First-principles data

1. Fr4ClBr3 in Pm-3m, cubic, substitutional sulfur impurity at the bromine site, 1 in 12: PBEsol cell spin magnetic moment 1 μ_B, largest local spin magnetic moment μ_spin 0.839 μ_B
2. AlVO4 in Pnc2, orthorhombic, neutral aluminum on the vanadium site, 24-atom cell: AM05+U cell spin magnetic moment 2.001 μ_B, largest local spin magnetic moment μ_spin 0.431 μ_B
3. LiNi2IO6 in R3, rhombohedral, neutral oxygen vacancy (4-fold site), 40-atom cell: LDA+U cell spin magnetic moment 0.000 μ_B, largest local spin magnetic moment μ_spin 1.696 μ_B
4. MgZnSiO4 in Pmc2_1, orthorhombic, substitutional copper impurity at the magnesium site, 1 in 4: r2SCAN+D4 cell spin magnetic moment 1 μ_B, largest local spin magnetic moment μ_spin 0.663 μ_B
5. ceria (CeO2) in Fm-3m, C substituting for O, 2.5% C: SCAN+rVV10 cell spin magnetic moment 2 μ_B, largest local spin magnetic moment μ_spin 0.732 μ_B
6. CsSiP2O7F in P2_1, monoclinic, substitutional indium impurity at the silicon site, 1 in 4: r2SCAN cell spin magnetic moment 1 μ_B, largest local spin magnetic moment μ_spin 0.138 μ_B
7. layered LiRhO2 in R-3m, rhombohedral, substitutional cadmium impurity at the lithium site, 1 in 13: mBEEF (remark: doubtful: the moment doesn't fit the electron count, so bands are partly filled on this k-mesh) cell spin magnetic moment 0.857 μ_B, largest local spin magnetic moment μ_spin 0.080 μ_B
8. BaAu2SnS4 in C222_1, orthorhombic, substitutional vanadium impurity at the tin site, 1 in 4: PBEsol cell spin magnetic moment 1 μ_B, largest local spin magnetic moment μ_spin 0.884 μ_B
9. Sc4In3N7 in Imm2, O substituting for N (site 3 of 7), 1 in 14: MS-PBEl (remark: doubtful) cell spin magnetic moment 0.220 μ_B, largest local spin magnetic moment μ_spin 0.038 μ_B
10. Ni2GeO4 in Fd-3m, cubic, substitutional chromium impurity at the nickel site, 1 in 8: OFR2 (remark: doubtful: the moment doesn't fit the electron count, so bands are partly filled on this k-mesh) cell spin magnetic moment 16.16 μ_B, largest local spin magnetic moment μ_spin 2.810 μ_B
11. Ba4Au2AsP in P2/m, monoclinic, neutral interstitial copper, 32-atom cell: HSE06 (remark: doubtful) cell spin magnetic moment 0.500 μ_B, largest local spin magnetic moment μ_spin 0.009 μ_B
12. ZrSi2O6 in C2/c, In substituting for Si, 1 in 8: r2SCAN cell spin magnetic moment 1 μ_B, largest local spin magnetic moment μ_spin 0.262 μ_B
13. Hf2TiS2Se4 in P-3m1, trigonal, substitutional vanadium impurity at the hafnium site, 1 in 8: HSE06+D3(BJ) cell spin magnetic moment 1.551 μ_B, largest local spin magnetic moment μ_spin 1.781 μ_B
14. α-Si3N4, substitutional magnesium impurity at the silicon site (site 1 of 2), 1 in 12: optPBE-vdW (remark: doubtful: the moment doesn't fit the electron count, so bands are partly filled on this k-mesh) cell spin magnetic moment 1.5 μ_B, largest local spin magnetic moment μ_spin 0.291 μ_B
15. KTcCl3 in Cc, monoclinic, substitutional sulfur impurity at the chlorine site (site 1 of 6), 1 in 24: r2SCAN+rVV10 cell spin magnetic moment 1 μ_B, largest local spin magnetic moment μ_spin 0.430 μ_B
16. Ba3Tb2O5Cl2 in I4/mmm, tetragonal, substitutional bromine impurity at the chlorine site, 1 in 4: r2SCAN cell spin magnetic moment 24 μ_B, largest local spin magnetic moment μ_spin 5.810 μ_B
17. SnSi10C in Pm, monoclinic, neutral carbon vacancy, 48-atom cell: PBEsol (remark: doubtful) cell spin magnetic moment 0.245 μ_B, largest local spin magnetic moment μ_spin 0.025 μ_B
18. Sc2InF7 in Cmmm, orthorhombic, neutral fluorine vacancy (site 2 of 3), 30-atom cell: PBEsol cell spin magnetic moment 1 μ_B, largest local spin magnetic moment μ_spin 0.097 μ_B
19. BaLaF5 in C2/c, monoclinic, neutral interstitial copper, 28-atom cell: r2SCAN+rVV10 cell spin magnetic moment 1 μ_B, largest local spin magnetic moment μ_spin 0.126 μ_B
20. RbScIn2Cl6 in R3, rhombohedral, substitutional lead impurity at the indium site (site 2 of 2), 1 in 6: LDA cell spin magnetic moment 1 μ_B, largest local spin magnetic moment μ_spin 0.308 μ_B
21. ZnO in P3m1, Cu substituting for Zn, 1 in 18: optB88-vdW cell spin magnetic moment 1 μ_B, largest local spin magnetic moment μ_spin 0.548 μ_B
22. Ca3Co2O6 in R-3c, rhombohedral, substitutional iridium impurity at the cobalt site (site 1 of 2), 1 in 8: SCAN+rVV10 cell spin magnetic moment 12 μ_B, largest local spin magnetic moment μ_spin 2.911 μ_B
23. Ti4Co7Ge6 in Im-3m, cubic, substitutional antimony impurity at the cobalt site (6-fold site), 1 in 14: PBEsol (remark: doubtful: two programs disagree under PBEsol) cell spin magnetic moment 1.458 μ_B
24. MgSiO3 post-perovskite in Cmcm, B substituting for Si, 1 in 12: r2SCAN cell spin magnetic moment 1 μ_B, largest local spin magnetic moment μ_spin 0.505 μ_B
25. Na2ScCrSe4 in P2/m, monoclinic, substitutional sulfur impurity at the selenium site (next to 1 Cr, 3 Na and 2 Sc), 1 in 16: r2SCAN cell spin magnetic moment 12 μ_B, largest local spin magnetic moment μ_spin 3.083 μ_B
26. In7GaSe5S3 in P3m1, trigonal, substitutional antimony impurity at the sulfur site (site 3 of 3), 1 in 12: LDA cell spin magnetic moment 0.960 μ_B, largest local spin magnetic moment μ_spin 0.298 μ_B
27. MgZnHfO4 in Imma, orthorhombic, neutral zinc on the hafnium site, 28-atom cell: r2SCAN cell spin magnetic moment 2 μ_B, largest local spin magnetic moment μ_spin 0.275 μ_B
28. BaSi2TeO8 in C2/m, monoclinic, substitutional bismuth impurity at the silicon site, 1 in 6: rMS-RPBEl cell spin magnetic moment 1 μ_B, largest local spin magnetic moment μ_spin 0.501 μ_B
29. Mo2VReTe8 in Imm2, orthorhombic, neutral molybdenum interstitial, 24-atom cell: r2SCAN (remark: doubtful: the moment doesn't fit the electron count, so bands are partly filled on this k-mesh) cell spin magnetic moment 1 μ_B, largest local spin magnetic moment μ_spin 1.488 μ_B
30. cubic Cs2AgFeCl6, neutral chlorine vacancy, 40-atom cell: PBEsol (remark: not the ground state; doubtful: the moment doesn't fit the electron count, so bands are partly filled on this k-mesh) cell spin magnetic moment 17.66 μ_B, largest local spin magnetic moment μ_spin 3.624 μ_B
31. MgYGaS4 in Imma, orthorhombic, neutral magnesium on the gallium site, 28-atom cell: PBEsol (remark: doubtful) cell spin magnetic moment 0.008 μ_B, largest local spin magnetic moment μ_spin 0.001 μ_B
32. TiS2 in I4/m, tetragonal, neutral sulfur vacancy (site 2 of 2), 36-atom cell: PBEsol (remark: doubtful: the moment doesn't fit the electron count, so bands are partly filled on this k-mesh) cell spin magnetic moment 0.620 μ_B, largest local spin magnetic moment μ_spin 0.197 μ_B